Calculated properties

| compound | symmetry | system | functional | remark | result | measured |
|---|---|---|---|---|---|---|
| Ta2Si | I4/mcm, No. 140 | - | DFT-r2SCAN | - | formation energy -0.6 eV per atom | formation enthalpy = -126 kJ/mol (298 K) |
| tetragonal CdSnP2(110)/mullite-type Bi2Al4O9(100) interface | - | - | r2SCAN+rVV10 with HSE06 band edges | - | valence offset (film less substrate) 1.65 eV; conduction offset (film less substrate) -1.01 eV | - |
| hexagonal Mg(10-10)/cubic GaSb(110) | - | - | r2SCAN+rVV10 | this method failed a lab check: work of separation | work of separation 0.997 J/m² | - |
| rhombohedral AlF3(11-20)/β-TeO3(11-20), lattice match 2 | - | - | r2SCAN+rVV10 | - | work of separation 2.23 J/m²; shortest distance across 1.82 Å; interface dipole 1.07 eV | - |
| cubic RuAl(110)/cubic NiAl(110), lattice match 2 | - | - | r2SCAN+rVV10 | - | work of separation 4.18 J/m²; shortest distance across 2.50 Å; contact potential -0.0298 eV | - |
| W5O12 | Aem2 | - | DFT-r2SCAN | - | bulk modulus 148 GPa | - |
| orthorhombic Ta3N5(001) with a hexagonal NiSb(10-10) overlayer | - | - | r2SCAN+rVV10 with HSE06 band edges | this method failed a lab check: a barrier's change between two metals on one substrate | electron barrier 0.391 eV; hole barrier 1.84 eV | - |
| RuC3O3Br2 | C2/m, No. 12 | - | DFT-HSE06 | - | calculated band gap 3.5 eV | - |
| P21/c Pb2O3(10-1) on Pnma LaYO3(100) | - | - | r2SCAN+rVV10 | - | work of separation 1.91 J/m²; shortest distance across 2.15 Å; interface dipole 0.484 eV | - |
| cubic CuCl(110)/orthorhombic AlGaN2(100) [wurtzite (11-20)], lattice match 2 | - | - | r2SCAN+rVV10 | - | work of separation 1.09 J/m²; shortest distance across 1.85 Å; interface dipole -0.00964 eV | - |
| I4/mmm Bi2O2Te(103) on Fm-3m PbSe(110) | - | - | r2SCAN+rVV10 | - | work of separation 0.616 J/m²; shortest distance across 2.36 Å; interface dipole -0.163 eV | - |
| fcc Au(110)/rhombohedral B(11-20), lattice match 3 | - | - | r2SCAN+rVV10 | - | shortest distance across 2.13 Å; interface dipole 0.904 eV | - |
| Ti3CN | P3m1, No. 156 | - | r2SCAN+rVV10 | the magnetic order is undecided | largest atomic moment 0.29 μB; magnetisation 0.00 T; size of the spin polarisation at Fermi level 0.00 %; lead of parallel spins over the best other order -3 meV per magnetic atom | - |
| cubic LiCl(100)/rock-salt LiI(110) interface | - | - | r2SCAN+rVV10 with HSE06 band edges | - | valence offset (film less substrate) -2.43 eV; conduction offset (film less substrate) 0.495 eV | - |
| Be6ZnMgO8 (116) | I-4m2, No. 119 | - | DFT-r2SCAN | - | surface energy 1.7 J/m² | - |
| IrMgY | P-62m, No. 189 | partner: Mg(0001) | DFT-r2SCAN | - | work of adhesion to Mg(0001) by r2SCAN 1.64 J/m²; wetting ratio with Mg(0001) by r2SCAN 1.34 | - |
| cubic ZnS(110)/perovskite YScO3(100) | - | - | r2SCAN+rVV10 | - | work of separation 1.25 J/m²; shortest distance across 1.98 Å; interface dipole 1.35 eV | - |
| MgGd3O | Pm-3m, No. 221 | - | DFT-r2SCAN | - | net magnetic moment 0.0 μB per atom | - |
| fcc Pt(111)/TiSi2(001) [Fddd] | - | - | r2SCAN+rVV10 | - | work of separation 5.19 J/m²; shortest distance across 2.34 Å; contact potential 2.25 eV | - |
| ZrDyP2 | R-3m, No. 166 | partner: Al(111) | r2SCAN+rVV10 | - | work of adhesion to Al(111) by r2SCAN+rVV10 1.13 J/m²; wetting ratio with Al(111) by r2SCAN+rVV10 0.51; energy of the interface with Al(111) by r2SCAN+rVV10 0.99 J/m² | - |
| pyrochlore Hf2Y2O7 | Fd-3m, No. 227 | - | DFT-r2SCAN | - | volume 13 Å³ per atom | - |
| fcc Al(111)/α-Zn2SiO4(21-31), lattice match 3 | - | - | r2SCAN+rVV10 | this method failed a lab check: work of separation | work of separation 1.63 J/m² | - |
| monoclinic TaON(100)/ferroelectric orthorhombic ZrO2(100) interface | - | - | r2SCAN+rVV10 with HSE06 band edges | - | valence offset (film less substrate) 1.45 eV; conduction offset (film less substrate) -0.969 eV | - |
| trigonal TiS2(0001)/rhombohedral InF3(01-12) interface | - | - | r2SCAN+rVV10 with HSE06 band edges | - | valence offset (film less substrate) 4.39 eV; conduction offset (film less substrate) -1.43 eV | - |
| fcc Al(111)/rhombohedral NiTiO3(0001) | - | - | r2SCAN+rVV10 | this method failed a lab check: work of separation | work of separation 3.69 J/m² | - |
| Mo(110)/1L α-In2Se3 (tetrahedral In down) contact | - | - | r2SCAN+rVV10 with HSE06 band edges | the sheet didn't stay whole; this method failed a lab check: a barrier's change between two contacts, against spectra | electron barrier 0.662 eV; hole barrier 0.876 eV | - |
| P42/mnm MgSb2O6(101) on P2/c InTaO4(010) | - | - | r2SCAN+rVV10 | - | shortest distance across 2.00 Å; interface dipole -0.419 eV | - |
| P6/mmm ScB2(10-11) on P21/c HfO2(11-1) | - | - | r2SCAN+rVV10 | - | shortest distance across 1.53 Å; interface dipole -0.0563 eV | - |
| IrRuEr2 | P4/mmm, No. 123 | partner: Cu(001) | r2SCAN+rVV10 | - | work of adhesion to Cu(001) by r2SCAN+rVV10 3.22 J/m²; wetting ratio with Cu(001) by r2SCAN+rVV10 0.79 | - |
| Fm-3m ThN(111) on Pmn21 Cu2HgSiS4(010) | - | - | r2SCAN+rVV10 | - | shortest distance across 2.81 Å; interface dipole -1.45 eV | - |
| hexagonal AlN(11-20) with a fcc Pt(111) overlayer | - | - | r2SCAN+rVV10 with HSE06 band edges | this method failed a lab check: a barrier's change between two metals on one substrate | electron barrier 3.42 eV; hole barrier 2.23 eV | Pt on AlN: Schottky barrier for electrons = 0.9 eV (film, 293 K, apparent barrier, ideality factor 5.5, Si-doped n-type, 2 nm GaN cap, forward I-V) |
| Ir15Ta3Er2 (112) | P4/mmm, No. 123 | - | DFT-r2SCAN | - | surface energy 2.9 J/m² | - |